Computed values

Within r2SCAN+rVV10, Zr3S4Se2 (space group P3m1) is found to have a lowest optical phonon at the zone centre (negative if imaginary) of 22.76 cm⁻¹.
Within GGA-PBEsol, GaAl4N2As3 (space group R3m) (-0.75% biaxial strain in the (0001) plane) is found to have a lowest optical phonon at the zone centre (negative if imaginary) of 44.75 cm⁻¹.